Computed values

gas-phase reaction P(NMe2)3 + NH3 → P(NH2)(NMe2)2 + HNMe2 | CCSD(T)//PBE0-D3(BJ) (remark: not checked against measurements; the barrier from the reactants' complex may be much higher) | single-step enthalpy barrier at 298 K from separated reactants 184.8 kJ mol⁻¹
amorphous InGaZnO4 with 6.9 OH per nm², Zn atom (in C2H5Zn; bonded to C, and to 2 O of the surface) of the adsorbed product of the step O-H* + ZnEt2 → O-ZnEt* + C2H6, coverage 0.86 per nm² | HSE06 ΔSCF on r²SCAN+rVV10 geometries (remark: its lab check passed, but had no case like this; one small patch, and a learned potential made the glass; the surface is metastable, as it has a lower form; the product may have lower forms) | zinc 2p3/2 core-electron binding energy shift (ΔCEBE) from the same level in the substrate 0.98 eV